We ran rev-vdW-DF2//r2SCAN+rVV10 on the removal of one surface atom as SiI(g) on Si(100)-(2×1), with one H on each dimer atom, after replacing 3.4 H per nm² by I (1.18 nm² cell) (remark: not checked against measurements; an upper bound) and found that its energy of removal at the most favourable site found, using surface ligands where any are needed is 6.01 eV.
We ran RPBE//r2SCAN+rVV10 on the removal of one surface atom as WO2(g) on initially bare W(110), after adsorbing 4.7 O per nm² (0.85 nm² cell) (remark: not checked against measurements; an upper bound) and found that its energy of removal at the most favourable site found, using surface ligands where any are needed is 8.28 eV.
When the removal of one surface atom as Al(g) on initially bare Al(110), after adsorbing 13.3 I per nm² (0.90 nm² cell) is calculated with r2SCAN+rVV10 (remark: not checked against measurements; a rebuilt layer, which a real surface needn't reach; an upper bound), the energy of removal at the most favourable site found, using surface ligands where any are needed is 2.33 eV.
When the removal of one surface atom as GeH2(g) on Si$_{0.5}$Ge$_{0.5}$(100)-(2×1), with one H on each dimer atom, after adsorbing 0.8 HF per nm² (1.23 nm² surface cell) is calculated with RPBE//r2SCAN+rVV10 (remark: not checked against measurements; a rebuilt layer, which a real surface needn't reach; an upper bound; one random arrangement of the alloy), the energy of removal at the most favourable site found, using surface ligands where any are needed is 2.87 eV.
When the removal of one surface atom as CuBr2(g) on initially bare Cu(100), after adsorbing 15.8 Br per nm² (1.01 nm² cell) is calculated with r2SCAN+rVV10 (remark: not checked against measurements; a rebuilt layer, which a real surface needn't reach; an upper bound), the energy of removal at the most favourable site found, using surface ligands where any are needed is 2.60 eV.
When the removal of one surface atom as AlF3(g) on hydroxylated α-Al$_{2}$O$_{3}$(0001) with 15.3 × 10¹⁴ bridging OH cm⁻² and 2.9 × 10¹⁴ adsorbed HF cm⁻² (1.37 nm² surface cell) is calculated with RPBE//r2SCAN+rVV10 (remark: not checked against measurements; a rebuilt layer, which a real surface needn't reach; an upper bound), the energy of removal at the most favourable site found, using surface ligands where any are needed is 5.06 eV.
When the removal of one surface atom as HfF4(g) on F-bearing a-HfO$_{2}$ + 1.7 HF(ads)/nm² in a rearranged geometry (1.20 nm² surface cell) is calculated with rev-vdW-DF2//r2SCAN+rVV10 (remark: not checked against measurements; a rebuilt layer, which a real surface needn't reach; an upper bound; one patch of a glass that a learned potential made), the energy of removal at the most favourable site found, using surface ligands where any are needed is 3.36 eV.
We ran RPBE//r2SCAN+rVV10 on the removal of one surface atom as H2O(g) on surface of amorphous InGaZnO$_{4}$, initially clean, with HF adsorbed at an areal density of 12.0 nm⁻² (1.16 nm² surface cell) (remark: not checked against measurements; a rebuilt layer, which a real surface needn't reach; an upper bound; one patch of a glass that a learned potential made) and found that its energy of removal at the most favourable site found, using surface ligands where any are needed is 0.47 eV.
We ran HSE06//r2SCAN+rVV10 on the removal of one surface atom as SnF4(g) on fluorinated rutile SnO$_{2}$ (110) facet with 4.7 × 10¹⁴ terminal F/cm² and 4.7 × 10¹⁴ bridging F/cm², after replacement of 1.6 × 10¹⁴ O/cm² by 2 F each (1.29 nm² surface cell) (remark: not checked against measurements; a rebuilt layer, which a real surface needn't reach; an upper bound; sensitive to the slab's thickness) and found that its energy of removal at the most favourable site found, using surface ligands where any are needed is 2.20 eV.
When the removal of one surface atom as InF3(g) on initially bare InP(110), after adsorbing 10.9 F per nm² (1.47 nm² cell) is calculated with rev-vdW-DF2//r2SCAN+rVV10 (remark: not checked against measurements; a rebuilt layer, which a real surface needn't reach; an upper bound), the energy of removal at the most favourable site found, using surface ligands where any are needed is 3.52 eV.
We ran rev-vdW-DF2//r2SCAN+rVV10 on the removal of one surface atom as H2O(g) on α-SiO$_{2}$(0001) (quartz, bare siloxane termination + 1.4 adsorbed HF per nm²) (1.44 nm² surface cell) (remark: not checked against measurements; a rebuilt layer, which a real surface needn't reach; an upper bound) and found that its energy of removal at the most favourable site found, using surface ligands where any are needed is 4.98 eV.
When the removal of one surface atom as Ni(g) on bare NiAl(110) following chlorine adsorption, 13.0 × 10¹⁴ cm⁻² Cl added (0.92 nm² surface cell) is calculated with RPBE//r2SCAN+rVV10 (remark: not checked against measurements; a rebuilt layer, which a real surface needn't reach; an upper bound; r2SCAN+rVV10's magnetism here may be an artefact), the energy of removal at the most favourable site found, using surface ligands where any are needed is 4.37 eV.